DFT results

[r²SCAN] a-InGaZnO4 cooled at a rate of 270 × 10¹² K/s, O atom (bonded to 1 Ga and 3 Zn at 1.87 to 2.15 Å), defect-free, quenched sample 4 (remark: such values missed their lab check; a learned potential made the glass): ¹⁷O quadrupolar coupling constant C_Q = -2.84 MHz, EFG tensor asymmetry = 0.71
[RPBE//rev-vdW-DF2] Ru(0001) surface reaction step Al(CH3)2(s) + RuOF4(s) → Al(CH3)2F(s) + RuOF3(s), with (s) denoting an adsorbed surface species (remark: no saddle, as the path falls straight to the products; a reactant or product has no intact minimum; further bonds break past the saddle): energy of the highest point on the proposed path relative to the reactants adsorbed separately = 0.00 eV
[transition-state theory on HSE06-D3(BJ)//r2SCAN+rVV10] OH-terminated amorphous SiO2 (4.1 OH nm⁻²), HfI4 adsorbed on a full inhibitor layer of acetic acid (bound by AcOH + OH* → C2H3O2* + H2O; 3.4 per nm²), less one molecule per cell,, 1.45 nm² cell, gas at 10 Pa (remark: not checked against measurements; one patch of a glass that a learned potential made; the slab has a lower form; with estimated vibrations): log10 of the equilibrium fractional coverage of the molecular (non-dissociated) precursor state at 250 °C, ignoring its reactions = 0.0
[HSE] monoclinic HfO2 [P2_1/c, No. 14], C_O–H_i, charge 0, spin 1/2, on the O site with 3 Hf at a mean 2.08 Å, about C1 symmetry, nucleus: Hf with 6 O at 2.08 to 2.21 Å, 1 C at 2.18 Å and 1 H at 2.24 Å, 2.18 Å from the atom with the most spin (remark: this charge is never the stable one; the isotropic part lacks core polarization): ¹⁷⁷Hf A-tensor eigenvalue of smallest magnitude = 20.5 MHz, ¹⁷⁷Hf principal hyperfine coupling constant (middle by magnitude) = 21.6 MHz, largest-magnitude principal value of the ¹⁷⁷Hf hyperfine tensor = 31.7 MHz
[r2SCAN ΔSCF on r2SCAN+rVV10 geometries] bare (110)-oriented molybdenum surface, N atom (bonded to 2 N, and to Mo of the surface) of intact adsorbed benzotriazole, coverage 0.89 per nm² (remark: not checked against measurements): core-level N 1s binding-energy shift (relative to N bonded to 2 N in gaseous benzotriazole, after adding the adsorbate-free surface's work function) = -2.42 eV, initial-state part of the N 1s shift (relative to N bonded to 2 N in gaseous benzotriazole, after adding the adsorbate-free surface's work function) = 0.74 eV, final-state (screening) part of the N 1s shift (relative to N bonded to 2 N in gaseous benzotriazole, after adding the adsorbate-free surface's work function) = -3.16 eV